Hf2Sn (#139) by optB88-vdW -> N(E) within ~0.2 eV of E_F 0.509 states/eV per atom, ⟨v_F⟩ 3.333 10⁵ m/s
W2CoRh (#25) by vdW-DF-cx -> N(E) within ~0.2 eV of E_F 0.813 states/eV per atom, ⟨v_F⟩ 4.337 10⁵ m/s, direction-averaged Drude plasma frequency 5.970 eV, mean ρ_0 × λ over crystal directions 7.073 10⁻¹⁶ Ω m²
ZrAuPdAl (#216) by r²SCAN -> N(E) within ~0.2 eV of E_F 0.423 states/eV per atom, ⟨v_F⟩ 6.027 10⁵ m/s, direction-averaged Drude plasma frequency 4.986 eV, mean ρ_0 × λ over crystal directions 13.02 10⁻¹⁶ Ω m²
CuSbS (#31) by r²SCAN -> N(E) within ~0.2 eV of E_F 0.330 states/eV per atom, direction-averaged Drude plasma frequency 4.140 eV, mean ρ_0 × λ over crystal directions 19.04 10⁻¹⁶ Ω m²
Zr2AgAl2 (#127) by r²SCAN+rVV10 -> N(E) within ~0.2 eV of E_F 0.399 states/eV per atom
MgFePt2 (P4/mmm) by r²SCAN+SOC -> N(E) within ~0.2 eV of E_F 0.496 states/eV per atom, largest on-site spin moment 3.340 Bohr magnetons, magnitude of the largest atomic orbital magnetic moment 0.060 Bohr magnetons
MoPt2 (#71), -1.5% uniaxial strain along [100] by r²SCAN -> N(E) within ~0.2 eV of E_F 0.593 states/eV per atom, ⟨v_F⟩ 5.456 10⁵ m/s, E(ε) − E(0) 4.131 meV/atom, stress along the uniaxial loading direction (positive for tension) -6.194 GPa
WV3N4 (#25) by LDA -> N(E) within ~0.2 eV of E_F 0.334 states/eV per atom
Zr3Au2Cd (#123), on the lattice of Zr3Au2In by LDA -> N(E) within ~0.2 eV of E_F 1.060 states/eV per atom
Al4N2AsSb (Pmm2) by r²SCAN -> N(E) within ~0.2 eV of E_F 0.191 states/eV per atom
Zr2AlC (R-3m) by vdW-DF3-opt1 -> N(E) within ~0.2 eV of E_F 0.358 states/eV per atom, ⟨v_F⟩ 4.617 10⁵ m/s
TaWRu4 (#65) by HSE12s -> N(E) within ~0.2 eV of E_F 0.384 states/eV per atom
ordered Hf0.5Zr0.25Ti0.25N (#99) by PBEsol -> N(E) within ~0.2 eV of E_F 0.351 states/eV per atom, shear modulus (VRH average) 169.2 GPa, polycrystalline Young's modulus (Hill) 421.5 GPa, elastic modulus C11 498.6 GPa, elastic modulus C12 223.2 GPa, elastic modulus C13 109.8 GPa
TiRu2P2 (I4/mmm), on the lattice of ScRu2P2 by LDA -> N(E) within ~0.2 eV of E_F 0.556 states/eV per atom
cobalt distannide (CoSn2) (#140) by LDA -> N(E) within ~0.2 eV of E_F 0.514 states/eV per atom
ruthenium monoaluminide (RuAl) (#198), on the lattice of PtAl by r²SCAN -> N(E) within ~0.2 eV of E_F 0.775 states/eV per atom
CaAl2Ga4 (#139) by PBEsol -> N(E) within ~0.2 eV of E_F 0.404 states/eV per atom
Ca2ScN3 (#71) by optB86b-vdW (remark: doubtful: a missing or small moment may come from starting with too little spin, or none) -> N(E) within ~0.2 eV of E_F 0.955 states/eV per atom
NbAl (#65) by MS1 -> N(E) within ~0.2 eV of E_F 0.418 states/eV per atom, ⟨v_F⟩ 5.729 10⁵ m/s
MgScCu2 (#225), -1% biaxial strain in the (111) plane by PBEsol -> N(E) within ~0.2 eV of E_F 0.673 states/eV per atom, ⟨v_F⟩ 4.939 10⁵ m/s, E(ε) − E(0) 1.874 meV/atom, average in-plane normal stress (+ tensile, − compressive) -1.925 GPa
BaCrNiAs2 (#119), at 4 GPa by LAK (remark: doubtful) -> N(E) within ~0.2 eV of E_F 0.257 states/eV per atom, spin polarization ratio near the Fermi energy 98.22 %, largest on-site spin moment 3.015 Bohr magnetons
YAg5 (#216) by PBEsol+SOC -> N(E) within ~0.2 eV of E_F 0.551 states/eV per atom
Pt2PdAl (#69) by r²SCAN -> N(E) within ~0.2 eV of E_F 0.507 states/eV per atom
NbMo (#227), on the lattice of VMo by PBEsol -> N(E) within ~0.2 eV of E_F 0.561 states/eV per atom, ⟨v_F⟩ 9.028 10⁵ m/s, direction-averaged Drude plasma frequency 9.883 eV, mean ρ_0 × λ over crystal directions 5.167 10⁻¹⁶ Ω m²
PdCu2 (#139) by LDA -> N(E) within ~0.2 eV of E_F 0.264 states/eV per atom, ⟨v_F⟩ 8.941 10⁵ m/s
Ni2Si3 (#194) by LDA -> N(E) within ~0.2 eV of E_F 0.271 states/eV per atom
BaSr2Ga (P4/mmm) by LDA -> N(E) within ~0.2 eV of E_F 1.215 states/eV per atom, ⟨v_F⟩ 2.586 10⁵ m/s
silicon monophosphide (SiP) (#107) by optB88-vdW -> N(E) within ~0.2 eV of E_F 0.196 states/eV per atom, ⟨v_F⟩ 14.61 10⁵ m/s, direction-averaged Drude plasma frequency 8.016 eV, in-plane Drude plasma frequency 9.556 eV, Drude ħω_p (c-axis component) 3.188 eV, mean ρ_0 × λ over crystal directions 11.00 10⁻¹⁶ Ω m²
IrAu3 (#221) by r²SCAN (remark: doubtful) -> N(E) within ~0.2 eV of E_F 0.817 states/eV per atom
MnFeZn4 (#123), +1.6% uniaxial strain along [100], other dimensions held by HISS -> N(E) within ~0.2 eV of E_F 0.215 states/eV per atom, spin polarization ratio near the Fermi energy -12.67 %, largest on-site spin moment 4.359 Bohr magnetons, E(ε) − E(0) 2.145 meV/atom, stress along the uniaxial loading direction (positive for tension) 2.708 GPa
Ru3Si (#225), on the lattice of Fe3Si by r²SCAN -> N(E) within ~0.2 eV of E_F 1.231 states/eV per atom, ⟨v_F⟩ 2.552 10⁵ m/s
ZrPdCuSn (#216) by HSE06 -> N(E) within ~0.2 eV of E_F 0.298 states/eV per atom, ⟨v_F⟩ 7.724 10⁵ m/s, shear modulus (VRH average) 37.98 GPa, polycrystalline Young's modulus (Hill) 104.6 GPa, elastic modulus C11 161.7 GPa, elastic modulus C12 131.2 GPa